CuIn11W12O48 [Fmmm] / r²SCAN+U / shear elastic modulus 84 GPa / Young's modulus E 220 GPa
Li2NiO3 [C2/c] / r²SCAN+U / shear elastic modulus 92 GPa / Young's modulus E 224 GPa
rock-salt lanthanum phosphide [Fm-3m] / r2SCAN / shear elastic modulus 48 GPa / Young's modulus E 118 GPa
ZnUO4 [Pbcn] / r2SCAN / shear elastic modulus 53 GPa / Young's modulus E 141 GPa
polar Dion–Jacobson phase CsNdNb2O7 / PBEsol / shear elastic modulus 36 GPa / Young's modulus E 92 GPa
ScBO3 [C2/c] / r2SCAN / shear elastic modulus 67 GPa / Young's modulus E 174 GPa
InGa2S4 [Imm2] / r²SCAN+rVV10 / shear elastic modulus 24 GPa / Young's modulus E 59 GPa
GeSi2O6 [C2] / r2SCAN / shear elastic modulus 38 GPa / Young's modulus E 88 GPa